Simulation summary

r²SCAN predicts that Sn2Pb2GeSTe4 (space group Imm2) has a mean distance from Pb to its nearest neighbour of 3.066 Å.